At the rev-vdW-DF2 level, Zn_3/1T-HfS$_2$ (monolayer) (without surface reaction) (remark: the same calculation in r2SCAN+rVV10 missed its lab check; the flat form isn't level) shows an energy of the heaped or upright form relative to the flat-lying form of 0.65 eV. According to PBEsol on HSE06 geometries, the N-N pair (NO–NO) in HfO$_4$Zr [Pc, monoclinic] (polar orthorhombic phase, Hf and Zr in alternate (001) planes, charge -1, spin 1/2, on the O site with 2 Hf and 1 Zr at a mean 2.11 Å and the O site with 2 Hf and 2 Zr at a mean 2.19 Å, about C1 symmetry, nucleus: O with 2 Zr at 2.02 to 2.22 Å and 1 Hf at 2.11 Å, 2.86 Å from the atom with the most spin) (remark: this charge is never the stable one) has an isotropic hyperfine interaction with the oxygen-17 nucleus of -8.29 MHz, an axial component of the ¹⁷O hyperfine tensor, (A∥ − A$_{iso}$)/2 of -4.18 MHz and a local spin population from Voronoi analysis of 0.025 electrons. At the self-consistent HSE06 on r2SCAN+rVV10 geometries level, the short-circuited Ag/BaTiO$_3$/Ag heterostructure (tetragonal P4mm film, all layers (001)-oriented) (t = 17 cation planes, BaO termination, face-centred cubic Ag electrodes at the film's in-plane lattice constant, abrupt monodomain slab) (remark: not checked against measurements; sensitive to the k-mesh; a hybrid is unreliable in the metal) shows an E$_⊥$ in the film (normal to the film plane, negative if opposing P) of -2.6 MV/cm. At the r²SCAN level, chlorine interstitial (Cl_i) in amorphous In-Ga oxide with In:Ga = 1:5 (where the charge -1 state is a chloride ion with Cl bound to one In at 2.58 Å and one Ga at 2.65 Å, Fermi energy at the conduction band edge, relative to half a Cl$_2$ molecule) (remark: a learned potential made the glass; not checked against measurements; one site in one model) shows a charged-state formation energy (q = -1) of -0.52 eV. According to harmonic transition-state theory on r2SCAN+rVV10//rev-vdW-DF2, cyclo[CH(SiH)CHCHCHCH]* -> cyclo[CH(Si)CHCHCHCH]* + H* on Si-terminated Mo$_5$Si$_3$(110) (remark: the same calculation in rev-vdW-DF2 missed its lab check on barriers) has a log10 k$_f$(200 °C) in s⁻¹ of 8.6, a log10 k$_f$(300 °C) in s⁻¹ of 9.3, a log10 k$_f$(400 °C) in s⁻¹ of 9.8 and a 300 °C reverse rate constant per site at unit coverages, log10(k/s⁻¹) of 7.3. At the r2SCAN molecular dynamics level, the recoil ejection of HfF4 from the surface of fluorinated monoclinic HfO2(-111), with 18.3 F per nm², then modified (O replaced by 2 F: 2.3 per nm²) (HfF$_4$ incl. shared ligands, outward surface-normal recoil of 10.42 eV (one trajectory), 3 Hf-F, 2 F-Hf surface bonds, Hf 1.52 Å below the top atom, 1.31 nm² cell, 0 K) (remark: may be off, as the trajectory didn't conserve energy well) shows a ΔE$_{pot}$ at 286.74 fs of 4.86 eV, a ΔE$_{pot}$ at 398.74 fs of 6.60 eV and a ΔE$_{pot}$ at 436.27 fs of 6.16 eV. At the rev-vdW-DF2 level, an ordered monolayer of the carboxylic acid C19H38O2 (R-COOH → RCOO* + H*, R = octadecyl, H* on a surface anion) on bare tetragonal SrTiO3(001), SrO-ended (molecular coverage 3.3 nm⁻², 1 per periodic cell) (remark: this kind of calculation missed its lab check; such tilts were far too large) shows a tail tilt angle θ from the surface normal of 54 deg. At the RPBE on rescaled r2SCAN geometries level, a pair of boron and nitrogen interstitials in Mo [Im$\bar{3}$m, cubic] (supercell of 108 sites, d(B–N) = 1.56 Å, 3 host neighbors in common, CN(B–Mo) = 6, CN(N–Mo) = 4) (remark: not checked against measurements; the interaction reaches far, so further shells and periodic images may matter) shows a binding energy (positive for attraction) of -0.688 eV. At the GGA-PBEsol level, the band of the antisymmetric Mo-F stretch of F bonded to Mo (mixed with the torsion of NH2 bonded to Si; one mode per cell) at the reacting site after the step N-MoF5* + NH3 → N-MoF4(NH2)* + HF (earlier: MoF6 binds at N-H and loses F as HF; one surface proton had also moved) on (0001) face of beta-Si$_3$N$_4$ carrying 6.0 NH$_2$ sites and 6.0 NH sites per nm² (cell covering 1.5 square nanometres) (remark: not checked against measurements; the product may have lower forms; less sure, as it couples to atoms that were held) shows an infrared intensity I$_⊥$ (per cell, field perpendicular to the surface plane) of 1.5 km/mol. At the HSE06 on r2SCAN+rVV10 geometries level, rock salt AlN with Y on 25% of the cation sites (stress-free, one quasi-random Al36Y12N48 cell) (remark: the same calculation in r2SCAN+rVV10 missed its lab check) shows an E − E$_{wz}$ of 245.2 meV per formula unit. At the r2SCAN molecular dynamics level, the recoil ejection of H from the surface of mixed NH$_2$/NH$_3$-terminated AlN(0001), 3:1 NH$_2$:NH$_3$ over the top Al atoms (H knocked outward at 0° to the surface normal, no atom higher, 1 H-N bond to the substrate, 1.00 nm² supercell at 0 K) (remark: not checked against measurements) shows an E$_{th}$ for recoil ejection of 5.59 eV and a ratio of threshold recoil energy to frozen-atom removal energy of 1.13. At the r2SCAN+rVV10//rev-vdW-DF2 level, the reaction cyclo[C(CH2CH3)CH2CH2CHCH]* → EtCpH* + H* on Al/Ru-terminated RuAl(110) (EtCpH: 1-ethylcyclopentadiene) (remark: the same calculation in rev-vdW-DF2 missed its lab check; the slab's lower magnetic state isn't used) shows an activation barrier relative to the adsorbed reactant of 0.19 eV. According to RPBE//rev-vdW-DF2, the elementary step Al(C$_2$H$_5$)Cl* → AlCl* + C$_2$H$_5$* over Al/Cu-terminated CuAl$_2$(101) (θ phase) (remark: this method puts whole depositions too far uphill) has an energy of reaction with all species adsorbed separately of -0.02 eV. According to LAK on r2SCAN geometries, an O atom (bonded to 2 Ga and 1 Zn; 3.39 Å from the defect) at an O vacancy (charge +2; the missing O was bonded to 2 Ga and 1 Zn; nearest metals Zn at 2.5 Å, Ga at 2.9 Å, Ga at 2.9 Å, Zn at 2.9 Å and Ga at 3.1 Å) in amorphous gallium zinc oxide with an atomic Ga:Zn ratio of 1:1 (remark: such values missed their lab check; a learned potential made the glass; includes a lasting rearrangement of the glass) has a ¹⁷O NMR quadrupolar coupling parameter C_Q of 5.47 MHz. At the B3LYP-D4/C-PCM level, the intermediate in the aqueous cleavage of the Si-C bond of Si(OH)2F-CH2SiH3 (a cluster model of SiC or SiCO) by water (helped by NH3) (3 further explicit waters, etchant at 1 mol/L, associative path; at this point: adduct) shows an internuclear distance of the scissile Si–C bond to the leaving group of 1.884 angstrom. According to GGA-PBEsol, the band of the O-H stretch of hydrogen-bonded OH bonded to Si (one mode per cell) at the reacting site after the step O-Ru(C5H5)* + H2O + H2O → O-Ru(OH)* + CpH + H2O (earlier: RuCp2 binds at O-H and loses Cp as CpH) on OH-terminated α-cristobalite SiO$_2$(101) with 4.9 single Si-OH groups per nm² (cell covering 1.6 square nanometres) (remark: the product may have lower forms) has a mean bond distance of the stretching bonds of 1.015 angstrom.